Simulation summary

HgAgO [No. 216] by GGA-PBE -> calculated band gap 0.00 eV
Ga2Al2SbPAs2 [No. 39] by TPSS (remark: doubtful: it includes the strain energy of another functional's geometry) -> energy relative to the Fmm2 order 9.797 meV/atom
Pt3Se4S2, 2D sheet by SCAN -> ionization energy 6.19 eV
Sr2HfSnS6 [P4/mmm], at 2.5 GPa by GGA-PBEsol (remark: doubtful) -> density of states within about 0.2 eV of the Fermi level 0.131 states/eV per atom
BaPbZr2O6 [No. 123] by SevenNet-l3i5 (machine-learned potential) -> elastic constant C44 61.35 GPa, Poisson's ratio (Hill average) 0.281, longitudinal speed of sound in a polycrystal 6.073 km/s, transverse speed of sound in a polycrystal 3.353 km/s, elastic Debye temperature 449.2 K
dibismuth tritelluride (Bi2Te3) [No. 166], -1.5% biaxial strain parallel to (0001) by DFT-LDA (remark: doubtful: the gap is so narrow that the bands may be inverted) -> hole mass (harmonic mean over directions) 0.050 m_e; vs measured: unstrained Bi2Te3 (R-3m): hole mass 0.21 m_e (300 K)
SiSSe [No. 156], strained +2.25% in shear between [1-100] and [0001] by GW (G0W0 from PBE) -> calculated smallest direct gap 2.253 eV
Hf4CN2 [No. 67], -0.8% biaxial strain parallel to (001) by GGA-PBEsol -> volume 13.1 Å³/atom
Si2As2O [No. 36] by GGA-PBEsol -> formation energy -0.69 eV/atom
CdZn3S3Se [No. 156] by vdW-DF -> elastic Debye temperature 269.0 K
GeNiSi [F-43m], +2% biaxial strain in the (001) plane by GGA-PBE -> volume 15.0 Å³/atom
MgSnC2N4 [No. 12] by PET-OMAD-S (machine-learned potential) -> lowest optical phonon at the zone centre (negative if imaginary) 74.76 cm⁻¹